Crystal; Space group; System; experiment; Method; Remark; Result
monoclinic ScBi2SbTe6; Cm; sheet, layer count 1; -; PBE+D3(BJ); -; cleaving energy 0.44 J/m²
monoclinic Ga3Al2As3P2; Cm; -; -; PET-OMAD-S (machine-learned potential); -; "modulus of rigidity (Hill average) 39.02 GPa; polycrystalline Young's modulus (Hill) 99.02 GPa; frequency of the highest optical mode at Γ in the computed cell 414.9 cm⁻¹; energy relative to the composition-weighted average of Ga3Al2P5 and Ga3Al2As5 in their Cm forms 6.475 meV atom⁻¹"
tetragonal TiWPd2Si4; P4/mmm; point defect Cd_Pd (14-fold site), 1 of 8 replaced; -; rev-vdW-DF2; -; DOS near E_F (about ±0.4 eV) 0.453 states/eV per atom
Mo4SeS3Te4; -; sheet; -; GGA-PBE; doubtful: the cell and its end members may not have kept one structure; enthalpy of mixing from the two-dimensional end members MoSTe and MoSeTe of the same structure type -2.084 meV atom⁻¹
orthorhombic In3PSb2(010) surface; Imm2; 20.1 Å thick film; -; revTPSS; -; ionisation energy 4.57 eV
rhombohedral diantimony tritelluride; R-3m; sheet, layer count 1; bulk Sb2Te3 (tetradymite, R-3m): band gap = 0.3 eV (298 K); RPBE+D3; -; computed band gap E_g 0.79 eV
orthorhombic AgAuCu2Al8; C222; -; -; PET-MAD-S 1.6 (machine-learned potential); -; frequency of the highest optical mode at Γ in the computed cell 312.3 cm⁻¹
trigonal Rh3Si2(0001) surface; P-3m1; 15.1 Å thick film; -; GGA-PBEsol; -; DOS near E_F (about ±0.2 eV) 0.452 states/eV per atom
tetragonal Zn4GeSiO8; I-4; neutral point defect Zn_i, 28-atom supercell, elemental reference states; -; GGA-PBE; doubtful: it includes the strain energy of another functional's geometry; formation enthalpy 3.88 eV
monoclinic Ni2Cu5; C2/m; -; -; EAM (force field); -; volume 11.7 Å³ per atom
cubic titanium(III) phosphide; Fm-3m; neutral point defect V_Ti, 32 atoms/cell; -; GGA-PBEsol; -; DOS near E_F (about ±0.4 eV) 0.565 states/eV per atom
Cs2LiGaH4F2; C2/m; -; -; r²SCAN; -; "modulus of rigidity (Hill average) 13.38 GPa; polycrystalline Young's modulus (Hill) 33.59 GPa; frequency of the highest optical mode at Γ in the computed cell 1543 cm⁻¹; Voigt-Reuss-Hill Poisson ratio ν_VRH 0.256; polycrystalline longitudinal sound velocity 3.234 km/s; transverse acoustic velocity v_T in polycrystalline form 1.853 km/s"
Ge2SbGaTe5; P3m1; Cd substituting for Ga, 1 in 4; -; rev-vdW-DF2; -; DOS near E_F (about ±0.4 eV) 0.343 states/eV per atom
rhombohedral AlIn3S6; R3; -; -; PBE0; -; "computed widest band gap in the vicinity of the Fermi level 2.669 eV; computed HOMO-LUMO energy gap ΔE_HL 2.669 eV"
monoclinic CaMgO4; P2_1/c; neutral point defect Ca_Mg, 24-atom supercell, elemental reference states; -; TPSS; doubtful: it includes the strain energy of another functional's geometry; formation enthalpy -0.09 eV
orthorhombic WMoTe4; Pmmn; -; -; HSE06@PBE; -; computed band gap E_g 1.15 eV
trigonal MgMnMo2N4; P-3m1; point defect Cu_Mg, 1 of 4 replaced; -; GGA-PBEsol; -; "a-axis length 2.851 Å; length of lattice vector c 10.63 Å; mean dopant–neighbour distance over the 6 closest atoms 2.210 Å; volumetric strain based on volume per atom -0.074 %"
orthorhombic platinum digermanide; Pnnm; -; -; r²SCAN; -; DOS near E_F (about ±0.4 eV) 0.369 states/eV per atom
monoclinic PdAu3(100) surface; C2/m; 14.1 Å thick film; -; PET-MAD-S 1.6 (machine-learned potential); -; γ_surf 1.09 J/m²
orthorhombic MoPt2(010) surface; Immm; 7.9 Å thick film; -; GGA-PBEsol; -; "average nearest-neighbor distance 2.690 Å; slab thickness between the outermost nuclei 5.825 Å; shortest interatomic distance 2.671 Å"
monoclinic Hf2Ti5N7; C2/m; point defect C_N (site 4 of 4), doped with 14.3% carbon; -; GGA-PBE; -; DOS near E_F (about ±0.4 eV) 0.379 states/eV per atom
tetragonal Cu2STe; P4mm; sheet, 4 layers thick; -; r²SCAN; -; DOS near E_F (about ±0.2 eV) 0.594 states/eV per atom
trigonal Al6SbP2As3(10-10) surface; P31m; 12.0 Å thick film; -; HSE06@PBE; -; electron affinity (EA) 3.56 eV
tetragonal LaY7O8H8; P4mm; -; -; vdW-DF-cx; -; computed band gap E_g 1.96 eV
Ba3ZrTi2O9; P-3m1; neutral O vacancy (next to 2 Ti), 30-atom cell, from the pure elements; -; MACE-MPA-0 (machine-learned potential); -; formation enthalpy 4.95 eV
orthorhombic BPC2; P222_1; -; -; HSE06@PBE; -; computed band gap E_g 1.57 eV
hexagonal InAlO3; P6_3/mmc; neutral point defect In_Al, 30-atom supercell, elemental reference states; -; RPBE; -; formation enthalpy 3.67 eV
rhombohedral MgZrN2(11-20) surface; R-3m; 6.4 Å thick film; -; PET-OMat-S (machine-learned potential); -; γ_surf 2.17 J/m²
TiO2(B); C2/m; -; TiO2 (phase not stated): formation enthalpy = -944 kJ/mol (298 K); GGA-PBEsol; -; E_f -3.15 eV atom⁻¹
YScN2; -; (110) film, thickness ≈ 10 Å, indexed as {100} in the underlying cubic cell, In substituted for the outermost Y; -; HSE; -; ionisation energy 4.51 eV
H3OCl; -; point defect S_O in a sheet, 1 of 4 replaced; -; PW91; -; "computed widest band gap in the vicinity of the Fermi level 5.662 eV; computed HOMO-LUMO energy gap ΔE_HL 5.662 eV"
In; I4/mmm; (101) surface, 16.6 Å film; -; GGA-PBE; -; DOS near E_F (about ±0.2 eV) 0.507 states/eV per atom